Simulation summary

SiOBr → SiBr + O (gas phase) was studied in PBE0-D3(BJ)//ωB97X-D3(BJ) (remark: not checked against measurements), where its bond strength (BDE, 0 K) equals 5.49 eV.

the gas-phase dissociation BH(NEt2) → BH + NEt2 was studied in PBE0-D3(BJ)//ωB97X-D3(BJ) (remark: not checked against measurements), where its bond strength (BDE, 0 K) equals 4.84 eV.

Within CCSD(T)//ωB97X-D3(BJ), the gas-phase dissociation Sb(NMe2)2 → Sb(NMe2) + NMe2 (remark: not checked against measurements; a ground state's spin is unsure) is found to have a bond strength (BDE, 0 K) of 2.11 eV.

Within r²SCAN-D4//ωB97X-D3(BJ), the gas-phase dissociation AlMeEt → AlMe + C2H5 (remark: not checked against measurements) is found to have a bond strength (BDE, 0 K) of 1.73 eV.

the gas-phase dissociation CoClBr → CoBr + Cl was studied in CCSD(T)//ωB97X-D3(BJ) (remark: not checked against measurements), where its bond strength (BDE, 0 K) equals 4.28 eV.

the gas-phase dissociation In(CH2tBu)Cl2 → InCl2 + CH2tBu was studied in PBE0-D3(BJ)//ωB97X-D3(BJ) (remark: not checked against measurements), where its bond strength (BDE, 0 K) equals 2.54 eV.

the gas-phase dissociation NiI(NH2) → NiI + NH2 was studied in CCSD(T)//ωB97X-D3(BJ) (remark: not checked against measurements), where its bond strength (BDE, 0 K) equals 2.94 eV.

vapor-phase CF3CF=CHF splitting into neutral CF3CFCF and H fragments (parent molecule: (Z)-1,2,3,3,3-pentafluoropropene) was studied in CCSD(T)//ωB97X-D3(BJ) (remark: not checked against measurements), where its bond strength (BDE, 0 K) equals 4.97 eV.

MoO2I → MoOI + O (gas phase) was studied in PBE0-D3(BJ)//ωB97X-D3(BJ) (remark: not checked against measurements), where its bond strength (BDE, 0 K) equals 6.02 eV.

the gas-phase dissociation Si(NH2)(NMe2) → Si(NMe2) + NH2 was studied in PBE0-D3(BJ)//ωB97X-D3(BJ) (remark: not checked against measurements), where its bond strength (BDE, 0 K) equals 4.06 eV.

Within ωB97M-V//ωB97X-D3(BJ), the gas-phase dissociation B(SiH3) → B + SiH3 (remark: not checked against measurements; a structure keeps a stray imaginary mode) is found to have a bond strength (BDE, 0 K) of 2.58 eV.

Within ωB97M-V//ωB97X-D3(BJ), the gas-phase dissociation SiH2(NsBu2) → SiH(NsBu2) + H (remark: not checked against measurements) is found to have a bond strength (BDE, 0 K) of 2.04 eV.